Simulation summary

- α-cristobalite SiO$_{2}$(101) with 4.9 Q³ silanols/nm², O atom (in C2H6GaO3; bonded to 2 O) of the adsorbed product of the step O-GaMe2* + O3 → O-GaMe(CH2-OOOH)* (earlier: GaMe3 binds at O-H and loses Me as CH4), θ = 0.61 nm⁻²: r2SCAN+rVV10 (remark: the product may have lower forms) shortest bond length O-O 1.42 Å, longest bond length O-O 1.46 Å, height above the adsorbate-free surface's top heavy atom 2.2 Å
- the gas-phase reaction NbCl4(OtBu) → NbCl4 + OtBu: r2SCAN-D4//PBE0-D3(BJ) (remark: not checked against measurements) bond dissociation enthalpy at 298 K 333.1 kJ/mol
- gaseous In(MeCp)Me2⁻, doublet, rearranged, anion of: dimethyl(methylcyclopentadienyl)indium: ωB97X-D3(BJ) zero-point energy 4.882 eV
- W at a (10$\bar{1}$2)[1$\bar{2}$10] STGB in hcp Ru, substitutional (Ru replaced), solute loading 2.92 atoms per nm²: LAK + Landauer transport (remark: the same calculation in r2SCAN missed its lab check on pure metals' clean boundaries; may not be converged) specific resistance added to the clean boundary's 0 fΩ m², specific resistance 0.550 fΩ m², mean electron reflection probability 49.0 %, Landauer conductance per area 0.8909 ×10¹⁵ S/m²
- three-coordinated Si dangling-bond site (neighbours: two Si, one O) near the interface of La-doped HfO$_{2}$/SiO$_{2}$ on a Si(001) substrate, 0.4 Å into the Si from interface 4, the lower (001) face of Si against SiO2, total charge 0, reaction: Si• + H2 → Si-H + H: LC-ωPBE (remark: one path at one site in one model; the released atom ends up bonded, not free; the same calculation in HSE06 missed its lab check) forward barrier 1.03 eV, reverse barrier 1.74 eV, reaction energy (final less initial state) -0.71 eV
- zinc-blende GaAs (space group F-43m), Si on As's site, charge -1: DFT (r2SCAN) displacement of Si from the lattice site 0.00 Å
- gaseous CoCp(CNMe), name: (cyclopentadienyl)(methyl isocyanide)cobalt: binary-encounter-Bethe (BEB) theory on Hartree-Fock orbitals with an ωB97M-V threshold (remark: not checked against measurements; Hartree-Fock's electronic state may differ from DFT's) total electron-impact ionization cross section at 50 eV 18.4 Å², total electron-impact ionization cross section at 70 eV 19.7 Å², total electron-impact ionization cross section at 100 eV 19.5 Å², total electron-impact ionization cross section at 200 eV 16.0 Å², total electron-impact ionization cross section at 500 eV 9.75 Å², total electron-impact ionization cross section at 1000 eV 6.02 Å²
- amorphous In-Ga-Zn-O (In:Ga:Zn = 1:1:2), Ga atom (neighbours O at 1.82, 1.82, 1.87 and 1.88 Å; nearest metal Zn at 3.04 Å; 3.81 Å from the defect) at an O vacancy (charge +1; the missing O was bonded to 1 In, 1 Ga and 2 Zn; nearest metals In at 1.6 Å, Zn at 2.3 Å, Zn at 2.5 Å, Ga at 2.7 Å and Zn at 3.5 Å): HSE06 on r2SCAN geometries (remark: not checked against measurements; a learned potential made the glass; this method's Ga and In couplings were 30 to 70% too small in two measured radicals; the isotropic part lacks core polarization; this form is never the stable one in HSE06) isotropic ⁶⁹Ga hyperfine coupling -23.4 MHz, principal ⁶⁹Ga hyperfine value (smallest in size) -23.0 MHz, principal ⁶⁹Ga hyperfine value (middle in size) -23.2 MHz, principal ⁶⁹Ga hyperfine value (largest in size) -23.9 MHz
- tetragonal WSi$_{2}$ (space group I4/mmm, No. 139), Mo dopant on a Si site (MoSi): RPBE on r2SCAN geometries (remark: not checked against measurements; may not be converged with the cell's size) solution energy (against bulk Mo and bulk Si) 3.41 eV
- amorphous HfO$_{2}$ with 6.7 OH/nm², reaction O-H* + MoOF4 → O-MoOF3* + HF, lateral cell area 1.19 nm², under 10 Pa of gas: transition-state theory on optB88-vdW//r2SCAN+rVV10 (remark: not checked against measurements; one patch of a glass that a learned potential made) Arrhenius activation energy of desorption of the gaseous product (250 °C) 0.64 eV, log10 of the rate constant of desorption of the gaseous product in s⁻¹ (250 °C) 10.8
- non-crystalline InGaZnO$_{4}$ formed by cooling at 3 kelvin per picosecond, Zn atom (bonded to 4 O; 3.55 Å from the defect) at an O vacancy (charge +2; the missing O was bonded to 1 In, 1 Ga and 1 Zn; nearest metals Zn at 2.2 Å, Ga at 2.5 Å, In at 2.7 Å, Ga at 3.2 Å and In at 3.4 Å): HSE06 on r2SCAN geometries (remark: such values missed their lab check; a learned potential made the glass) quadrupole coupling C_Q of ⁶⁷Zn 41.8 MHz
- gas-phase reaction Ga(NMe2)3 + H2O → Ga(NMe2)2(OH) + HNMe2: PBE0-D3(BJ) (remark: not checked against measurements; the saddle lies below the separated products; the reactants first form a complex; the barrier from the reactants' complex may be much higher) activation enthalpy at 298 K (one step, from separated reactants) -24.8 kJ/mol, activation entropy at 298 K and 1 bar (one step, from separated reactants) -147 J/(mol K)